Simulation summary

c-boron nitride by DFT (r2SCAN) → density 3.50 g/cm³, energy above competing phases 59 meV/atom, cohesive energy 6.81 eV/atom; vs expt.: density = 3.47 g/cm³ (zinc blende (c-BN)), cohesive energy = 6.5 eV per atom (cubic, corrected for zero-point energy)
Fe3AlGe2 (space group P6/mmm) by DFT (r2SCAN) → density 6.41 g/cm³, energy above competing phases 51 meV/atom, cohesive energy 4.30 eV/atom, states at Fermi level 0.44 per eV per atom